DFT results

pseudomorphic Rh/Ir(110); GGA-PBEsol (remark: the same calculation in r2SCAN+rVV10 missed its lab check on wetting); ΔE<sub>f</sub> (ML 1) per atom vs. unstrained bulk metal, negative for wetting: -0.35 eV; energy change per atom on transferring metal from its unstrained bulk to monolayer 2: 0.00 eV; energy change per atom on transferring metal from its unstrained bulk to monolayer 3: -0.01 eV; formation energy of the first monolayer per unit area, from the bulk metal and the bare substrate: -0.54 J/m²; E<sub>b</sub> per atom at 1 ML vs. free atoms (positive = bound): 7.02 eV; ΔE<sub>bury</sub> per atom (first ML beneath one substrate layer): 0.39 eV
the reaction CH3F* → CH3* + F* on N/Ti-terminated TiN(100); harmonic transition-state theory on optB88-vdW//rev-vdW-DF2 (remark: the same calculation in rev-vdW-DF2 missed its lab check on barriers); log₁₀ of the forward rate constant k<sub>f</sub> (s⁻¹) at 200 °C: 7.5; log₁₀ of the forward rate constant k<sub>f</sub> (s⁻¹) at 300 °C: 8.5; log₁₀ of the forward rate constant k<sub>f</sub> (s⁻¹) at 400 °C: 9.2; log10 of the backward rate constant in site⁻¹ s⁻¹ at 300 °C and unit coverages: -8.4; log10 of the reaction probability per incident gas molecule at 300 °C: -2.8
ZrNiSi [Pnma], r2SCAN structure, axes b < a < c; r2SCAN + SOC; ⟨v<sub>F</sub>⟩: 2.61 ×10⁵ m/s
amorphous Al2O3 with 7.2 OH per nm², N atom (bonded to H and 2 C, and to Al of the surface) of intact adsorbed HNMe2, coverage 0.90 per nm²; r2SCAN on r2SCAN+rVV10 geometries (remark: one small patch, and a learned potential made the glass; the surface is metastable, as it has a lower form); ground-state q<sub>Bader</sub>(N): -1.25 e; QTAIM charge of N in the presence of the core hole, including the hole's charge: -1.23 e; core-hole-induced increase in the adsorbate's Bader electron count (overestimates CT): 0.12
the reaction CH3C* → CH3* + C* on Ni-terminated δ-Ni2Si(100) (axes b < a < c); harmonic transition-state theory on optB88-vdW//rev-vdW-DF2 (remark: the same calculation in rev-vdW-DF2 missed its lab check on barriers); log₁₀ of the forward rate constant k<sub>f</sub> (s⁻¹) at 200 °C: 0.4; log₁₀ of the forward rate constant k<sub>f</sub> (s⁻¹) at 300 °C: 2.8; log₁₀ of the forward rate constant k<sub>f</sub> (s⁻¹) at 400 °C: 4.4; log10 of the backward rate constant in site⁻¹ s⁻¹ at 300 °C and unit coverages: 8.8
gas-phase dissociation AlMe(dmae)⁺ → AlMe + dmae⁺ (rearranged), dmae: 2-dimethylaminoethoxo; ωB97M-V//ωB97X-D3(BJ) (remark: not checked against measurements); dissociation energy D_0: 3.99 eV
clean (010) face of orthorhombic NiSi (Pnma, shortest axis b), O atom (bonded to 2 Si of the surface) of adsorbed atomic O, adsorbed at an areal density of 0.89/nm²; PBEsol ΔSCF on r2SCAN+rVV10 geometries (remark: its lab check passed, but had no case like this; the thin slab distorts; the surface is metastable, as it has a lower form; a bond of the surface opens); O 1s binding energy (referenced to the Fermi level, calibrated to one measured line): 530.55 eV
gaseous In(NH3), name: ammineindium; ωB97M-V//ωB97X-D3(BJ); ΔE<sub>relax</sub> (cation, neutral geometry → cation geometry): -0.02 eV
near-interface Si dangling bond with two Si and one Ge back-bonds in the HfO<sub>2</sub>/SiO<sub>2</sub>/Si-strained Si<sub>0.5</sub>Ge<sub>0.5</sub>(001) stack, 0.6 Å into the Si0.5Ge0.5 from interface 4, the lower (001) face of Si0.5Ge0.5 against SiO2, total charge 0, reaction: Si• + H2 → Si-H + H; HSE06 (remark: one path at one site in one model; the released atom ends up bonded, not free; more than one step, with one saddle converged; this method missed its lab check); transition-state energy relative to the isolated neutral dangling bond and gas-phase H<sub>2</sub>: 1.36 eV
isolated neutral Kr–Re diatomic system, lowest-lying state found, measured from the free-atom dissociation limit; scalar-relativistic LDA (remark: not checked against measurements; lacks spin-orbit coupling, which matters here); energy relative to the separated atoms at R = 1.8 Å: 7.462 eV; energy relative to the separated atoms at R = 2 Å: 3.409 eV; energy relative to the separated atoms at R = 2.2 Å: 1.618 eV; energy relative to the separated atoms at R = 2.4 Å: 0.754 eV; energy relative to the separated atoms at R = 2.6 Å: 0.349 eV; energy relative to the separated atoms at R = 2.8 Å: 0.141 eV
a-Ta<sub>2</sub>O<sub>5</sub> slab with 4.7 surface OH per nm², reaction Mo(C6H6)2 → Mo(C6H6)* + C6H6, cell footprint 1.27 nm², gas pressure set to 10 Pa; transition-state theory on optB88-vdW//r2SCAN+rVV10 (remark: r2SCAN+rVV10 missed its lab check on sticking probabilities; a lower path may exist; a structure isn't fully relaxed; one patch of a glass that a learned potential made; the products lie above the transition state; the slab has a lower form; with estimated vibrations); log10 of the surface reaction rate constant relative to the adsorbed state, k in s⁻¹, T = 250 °C: -4.4
gas-phase reaction Zr(NMe2)(OH)3 → Zr(OH)3 + NMe2; r2SCAN-D4//PBE0-D3(BJ) (remark: not checked against measurements); bond dissociation enthalpy, ΔH_298: 334.4 kJ/mol
amorphous mixed oxide of indium, gallium and zinc in the atomic proportions 5:1:3, O atom (bonded to 2 In, 1 Ga and 1 Zn at 2.02 to 2.40 Å), defect-free quenched configuration #4; HSE06 on r2SCAN geometries (remark: such values missed their lab check; a learned potential made the glass); electric quadrupole coupling constant C_Q of the O-17 nucleus: 4.94 MHz
the aqueous cleavage of the Si-O bond of SiF3-OSi(OH)2F (a cluster model of SiO2) by OH⁻, 3 further explicit waters, etchant at 1 mol/L, associative path; PBE0-D3(BJ)/SMD//B3LYP-D4 (remark: this method missed its lab check; the change with temperature is unreliable); per-bond log10 TST rate (rate in s⁻¹) for 1 M etchant at T = 80 °C: 2.2
gaseous BMe2(NMe2), name: (dimethylamino)dimethylborane; r2SCAN-D4//ωB97X-D3(BJ) (remark: not checked against measurements); IP_ad: 8.07 eV
otherwise H-passivated C(111) diamond surface, reaction H(g) + CH3* → CH2* + H2(g) (abstraction by a radical) at a surface C atom, C-H at a neighbouring site, 0.88 nm² periodic surface cell; r2SCAN+rVV10; Bader net atomic charge on the reacting C atom, transition state: -0.08 e
amorphous mixed oxide of indium, gallium and zinc in the atomic proportions 3:1:2, In atom (bonded to 6 O at 2.09 to 2.38 Å), defect-free quenched configuration #6; r2SCAN with semicore states (remark: such values missed their lab check, which had only other elements; a learned potential made the glass); ¹¹⁵In quadrupolar coupling constant C_Q: -290 MHz
GaN in the flat-layer P6_3/mmc-type hexagonal structure (planarity imposed), 4.17% of cation sites occupied by B, ε<sub>xx</sub> = ε<sub>yy</sub> = -2% referred to the wurtzite phase's (0001) plane, one SQS realization, Ga<sub>46</sub>B<sub>2</sub>N<sub>48</sub>; HSE06 on r2SCAN+rVV10 geometries (remark: not checked against measurements); energy difference from the wurtzite film, E − E<sub>film</sub>(wurtzite): 611.5 meV per formula unit
a-InGaZnO<sub>4</sub> (cooling rate 270 K/ps), O atom (bonded to 1 In, 1 Ga and 1 Zn; 3.79 Å from the defect) at an O vacancy (charge 0; the missing O was bonded to 2 In, 1 Ga and 1 Zn; nearest metals Zn at 1.8 Å, In at 1.9 Å, In at 2.7 Å, Ga at 3.3 Å and Ga at 3.5 Å); HSE06 on r2SCAN geometries (remark: such values missed their lab check; a learned potential made the glass; includes a lasting rearrangement of the glass); electric quadrupole coupling constant C_Q of the O-17 nucleus: 3.63 MHz
halite-type GaN with ytterbium replacing 33.3% of the host cations, zero external stress, random alloy modelled by one Ga<sub>32</sub>Yb<sub>16</sub>N<sub>48</sub> SQS; r2SCAN+rVV10; mean q<sub>B</sub>(Ga): 1.63 e; mean q<sub>B</sub>(Yb): 1.97 e; mean q<sub>B</sub>(N): -1.75 e
the aqueous conversion of [TaOF3(OH)(H2O)]⁻ (octahedral, singlet) to [TaF3(OH)3]⁻ (octahedral, singlet), balanced by liquid water; ωB97M-V/SMD//B3LYP-D4 with 12 explicit outer waters and a learned potential's vibrations (remark: not checked against measurements; unsure by about 10 kJ/mol); standard free energy change ΔG° at 25 °C: 15.0 kJ/mol
clean Ru(0001), reaction Hf(OtBu)4 → Hf(OtBu)3* + OtBu* (Hf(OtBu)4 = tetrakis(tert-butoxo)hafnium) at a full inhibitor layer of trimethoxy(propyl)silane (bound by Si(nPr)(OMe)3 → SiC6H15O3* + ½ H2; 1.9 per nm²), cell footprint 1.57 nm², gas pressure set to 10 Pa; transition-state theory on r2SCAN+rVV10 (remark: not checked against measurements; from a constrained structure, not a true saddle; the final products' energy is unknown; the inhibitors move aside, over an unknown barrier; with estimated vibrations); log10 of the net turnover frequency in s⁻¹ at 150 °C, neglecting competing reactions: -35.5; log10 of the net turnover frequency in s⁻¹ at 250 °C, neglecting competing reactions: -29.7; log10 of the net turnover frequency in s⁻¹ at 350 °C, neglecting competing reactions: -25.8
Si<sub>0.5</sub>Ge<sub>0.5</sub>(100)-2×1 capped with one H per dimer atom, etch step H(g) → H (on its neighbour Ge), with the surface's Ge-Ge parted (the first reaction of H• near the Si-Ge back bond of (*Ge)(*Si)SiH2; once the site has reacted with 1 H2), at a site where one Ge atom starts bonded to Si at 2.39, Ge at 2.43, Ge at 2.44, Ge at 2.45 Å, 1.22 nm² cell; r2SCAN+rVV10 (remark: one random arrangement of the alloy); ΔE<sub>ZPE</sub> for the reaction, from isolated reactants to product: 0.18 eV
Pt(111)/wz-Al<sub>0.67</sub>Sc<sub>0.33</sub>N(0001)/Pt(111) heterostructure under short-circuit conditions, 8 cation planes thick, ordered alloy with zigzag chains of the rarer cation, fcc Pt strained to fit the film, abrupt single-domain model, with 1/3 N removed for each outermost cation at its top interface, polarized toward the top interface, planes counted from the interface that the polarization points away from; r2SCAN+rVV10 (remark: not checked against measurements); plane-resolved DOS at E = E<sub>F</sub> in cation plane no. 1: 0.022 per eV per cation; plane-resolved DOS at E = E<sub>F</sub> in cation plane no. 2: 0.0051 per eV per cation; plane-resolved DOS at E = E<sub>F</sub> in cation plane no. 3: 0.00052 per eV per cation; plane-resolved DOS at E = E<sub>F</sub> in cation plane no. 4: 0.00014 per eV per cation; plane-resolved DOS at E = E<sub>F</sub> in cation plane no. 5: 0.00012 per eV per cation; plane-resolved DOS at E = E<sub>F</sub> in cation plane no. 6: 0.00048 per eV per cation